Simulation summary

r2SCAN meta-GGA run on tetragonal CaCo₄As₃ in P4/mmm, #123 finished: calculated density = 6.96 g cm⁻³, E_coh per atom = 4.05 eV per atom, D(E_F) = 0.426 per eV per atom
r2SCAN meta-GGA run on Rb2NaAu7 in P3m1 finished: calculated density = 10.10 g cm⁻³, signed distance to the hull of all other phases (positive above) = 66 meV per atom, E_coh per atom = 2.91 eV per atom, D(E_F) = 0.26 per eV per atom